Simulation summary

CrAl12 (Im-3), (001) surface, 7.5 Å film
functional: rMS-RPBEl
total magnetic moment per atom: 0.14 μB/atom

hexagonal Ru2Co(11-20) (P-6m2, hexagonal), 4.0-Å-thick slab
functional: DFT-HSE06
total magnetic moment per atom: 1.20 μB/atom

CoPt8 (I4/mmm), (100) surface, 8.2 Å film
functional: DFT-r2SCAN
total magnetic moment per atom: 0.57 μB/atom

brannerite (UTi2O6)
functional: optPBE-vdW
total magnetic moment per atom: 0.22 μB/atom